Calculated properties

cubic CdS in F-43m, No. 216 (temperature: 300, grain: 50, mass of: S, mass: 79.0) was studied in Boltzmann equation in r2SCAN, with S's mass set to 79, where its share of the lattice thermal conductivity that is tunnelling between modes at 300 K by the Boltzmann equation in r2SCAN, with one element's mass changed equals 1.07 %, its share of the heat-carrying phonons' scattering that is by four-phonon collisions at 300 K by the Boltzmann equation in r2SCAN, with one element's mass changed equals 28.6 %, its free path beyond which half of the heat is carried at 300 K by the Boltzmann equation in r2SCAN, with one element's mass changed equals 172.3 nm, its lattice thermal conductivity along a at 300 K by the Boltzmann equation in r2SCAN, with one element's mass changed equals 10.58 W/(m K), its lattice thermal conductivity along b at 300 K by the Boltzmann equation in r2SCAN, with one element's mass changed equals 10.58 W/(m K) and its lattice thermal conductivity along c at 300 K by the Boltzmann equation in r2SCAN, with one element's mass changed equals 10.58 W/(m K).
Ba6WO6F6 in R-3, No. 148 was studied in DFT-r2SCAN, where its formation energy equals -3.44 eV/atom.
MgIn2SiAs4 in I-4, No. 82 was studied in DFT-HSE06, where its volume equals 25.8 Å³/atom.
VO2 in P4/nmm, No. 129 was studied in r2SCAN+D4, where its density equals 4.50 g/cm³ and its energy above competing phases equals 128 meV/atom. Experimentally, VO2 (P21/c) has a density of 4.65 g/cm³ (specific gravity).